Calculations on LaAu2CdGa2 [P-3m1] (+1.5% uniaxial strain along [0001]) with DFT-PBEsol (remark: doubtful) yield an energy relative to the unstrained cell of 0.935 meV/atom.
Calculations on PtPd3Ni2Si3 [Amm2] (+1.5% biaxial strain in the (001) plane) with PET-OMat-S (machine-learned potential) yield an energy relative to the unstrained cell of 3.691 meV/atom and a mean in-plane stress, positive in tension of 2.858 GPa.
Calculations on AuCl₃ [P2₁/c, monoclinic] (+3% biaxial strain in the (001) plane, other dimensions held) with rev-vdW-DF2 yield an energy relative to the unstrained cell of 2.060 meV/atom and a mean in-plane stress, positive in tension of 0.637 GPa.
With DFT-PBEsol, we obtain for As₂Ta [C2/m, monoclinic] (+2% biaxial strain in the (001) plane) an energy relative to the unstrained cell of 13.15 meV/atom and a mean in-plane stress, positive in tension of 5.758 GPa.
With PET-OMat-S (machine-learned potential), we obtain for Pb3O4 [P42/mbc] (-3.6% uniaxial strain along [110]) an energy relative to the unstrained cell of 4.668 meV/atom and a uniaxial stress, positive in tension of -2.111 GPa.
With DFT (r2SCAN), we obtain for AsNbPTa [Cm, monoclinic] (+3% shear strain between [100] and [010]) an energy relative to the unstrained cell of 4.866 meV/atom and a shear stress of 3.172 GPa.
With MACE-MPA-0 (machine-learned potential), we obtain for La₃Mg₃NiPd₂ [P6̄2m, hexagonal] (+2% biaxial strain in the (10-10) plane, other dimensions held) an energy relative to the unstrained cell of 7.168 meV/atom and a mean in-plane stress, positive in tension of 2.278 GPa.
Calculations on Ag₂Au₂Ga [P4/mbm, tetragonal] (-2% uniaxial strain along [110]) with DFT-PBEsol (remark: doubtful) yield an energy relative to the unstrained cell of 2.577 meV/atom.
With PET-OMAD-S (machine-learned potential), we obtain for Bi₂Cs₃Rb₃ [P3m1, trigonal] (+0.8% biaxial strain in the (0001) plane) an energy relative to the unstrained cell of 0.481 meV/atom and a mean in-plane stress, positive in tension of 0.181 GPa.
With PET-OMAD-S (machine-learned potential), we obtain for Al₂CuTi₂ [R3m, rhombohedral] (+2% uniaxial strain along [0001], other dimensions held) an energy relative to the unstrained cell of 3.979 meV/atom and a uniaxial stress, positive in tension of 3.877 GPa.
Calculations on Al₄IrNi₂Ru [Pmm2, orthorhombic] (+1.5% biaxial strain in the (001) plane) with DFT (r2SCAN) yield an energy relative to the unstrained cell of 6.691 meV/atom and a mean in-plane stress, positive in tension of 5.519 GPa.
Calculations on BaCuLaS₂Se [Cmcm, orthorhombic] (-1.5% biaxial strain in the (100) plane) with SevenNet-l3i5 (machine-learned potential) yield an energy relative to the unstrained cell of 3.182 meV/atom and a mean in-plane stress, positive in tension of -1.290 GPa.
Calculations on Ba2PbZr3O9 [C2] (+1.2% biaxial strain in the (100) plane) with DFT (r2SCAN) yield an energy relative to the unstrained cell of 3.386 meV/atom and a mean in-plane stress, positive in tension of 3.242 GPa.
With DFT (r2SCAN), we obtain for Cd₅Se₂Te₅Zn₂ [R3m, rhombohedral] (+2.4% uniaxial strain along [0001], other dimensions held) an energy relative to the unstrained cell of 4.033 meV/atom and a uniaxial stress, positive in tension of 1.863 GPa.
Calculations on alpha2-AlTi₃ (+1.2% biaxial strain in the (10-10) plane) with hybrid DFT (HSE06) yield an energy relative to the unstrained cell of 2.905 meV/atom and a mean in-plane stress, positive in tension of 2.365 GPa.
With DFT (r2SCAN), we obtain for AgCdCuSiTe₄ [I4̄, tetragonal] (+1.6% biaxial strain in the (001) plane) an energy relative to the unstrained cell of 2.411 meV/atom and a mean in-plane stress, positive in tension of 0.811 GPa.